Simulation summary

the reaction Ru(C6H6)(chd)* → Ru(cyclo[CH2CHCHCHCHCH])(C6H6)* + H* on Ru(0001) precovered with 5.0 O per nm², 1.59 nm² cell, chd: 1,3-cyclohexadiene by RPBE//rev-vdW-DF2 (remark: the reactant is unbound in this method, so this means little) → transition-state energy relative to the adsorbed reactant 1.13 eV